| Formula | Space group | Case | experiment | Method | Remark | Result |
|---|---|---|---|---|---|---|
| MoN2 | P-6m2 | +1.5% biaxial strain in the (0001) plane | - | r2SCAN meta-GGA | - | lattice parameter a 2.953 Å; cell parameter along the c axis 3.859 Å; ρ_calc 7.062 g cm⁻³; mean nearest-neighbour distance 1.633 Å; minimum first-shell distance around N 1.398 Å; maximum distance from N to its first-shell neighbors 1.398 Å |
| MgNa2SnSSe3 | Cm | - | - | DFT (PBEsol) | - | volume 28.6 Å³ per atom |
| ZnCrF6 | R-3 | +2.4% uniaxial strain along [0001], other dimensions held | - | r2SCAN meta-GGA | - | largest local magnetic moment (spin contribution) 1.736 μ_B; E_strain 2.135 meV/atom; uniaxial tensile stress (negative in compression) 2.371 GPa |
| BaSr2CaO4 | Cmmm | - | - | MACE-MPA-0 (machine-learned potential) | - | Hill shear modulus 51.32 GPa; Young's modulus (Voigt–Reuss–Hill average) 127.9 GPa; ω_max(Γ) of the simulation cell 399.9 cm-1; E_mix (ref. BaSr3O4 and BaCa3O4, both Cmmm) -2.061 meV/atom; Poisson's ratio (Hill) 0.246; polycrystalline longitudinal elastic wave velocity vl 5.583 km s⁻¹ |
| β-vanadium(V) oxide | P21/m | ε_biax = -2.4% in the (001) plane | - | PET-OMAD-S+D3(BJ) (machine-learned potential) | - | lowest zone-center optical phonon frequency (negative if imaginary) 107.6 cm-1 |
| RbK2LaCl6 | R3 | - | - | rSCAN | doubtful: it includes the strain energy of another functional's geometry | heat of formation -2.43 eV/atom |
| SrMgGa3 | I-4m2 | - | - | HSE06 hybrid DFT | - | volume 22.3 Å³ per atom |
| Ga2O3 (gallium(III) oxide) | R-3 | at 3 GPa | Ga2O3 (α, R-3c) at ambient pressure: density 6.4 g/cm³ | r2SCAN meta-GGA | - | lattice parameter a 5.004 Å; cell parameter along the c axis 13.74 Å; ρ_calc 6.267 g cm⁻³; mean nearest-neighbour distance 1.901 Å; minimum first-shell distance around Ga 1.881 Å; maximum distance from Ga to its first-shell neighbors 1.981 Å |
| AgAlSeTe | Cc | - | - | PET-OMAD-S (machine-learned potential) | - | heat of formation -0.42 eV/atom |
| Ca2AuCu | Fm-3m | - | - | SCAN | - | volume 22.4 Å³ per atom |
| Rh2PdSi2 | P4/mbm | - | - | DFT-LDA | - | volume 13.0 Å³ per atom |
| Y2Pt3NiAl2 | P3m1 | - | - | N12-SX | - | theoretical energy band gap 0.00 eV |